DFT results

1. amorphous HfF4, reaction Hf* + 4 F* → Hf vacancy + HfF4(g) at a top Hf atom (originally bonded to 6 F), 1.39 nm² cell: HSE06-D3(BJ)//r²SCAN+rVV10 (remark: not checked against measurements; one site of one small amorphous model) desorption energy of the volatile etch product 2.72 eV
2. Br-doped 2H-WS2 (P63/mmc) with 2.08% of S sites substituted (7.7×10²⁰ cm⁻³), bulk layered crystal, periodic array of neutral dopants, at the undoped r2SCAN+rVV10 lattice, no spin-orbit coupling: r²SCAN on r²SCAN+rVV10 geometries (remark: not checked against measurements; its carriers are neither clearly free nor bound) relative conduction band velocity at EF assuming one electron per dopant (doped over undoped, with the dopant-array band-folding correction) 0.98, spectral weight of the unfolded conduction band at the level corresponding to one electron per dopant 86 %, bromine admixture in the conduction band at the level reached if each dopant gave one electron 1.5 %, pre-doping CB weight on the replaced atom at EF for 1 e⁻ per dopant 0.5 %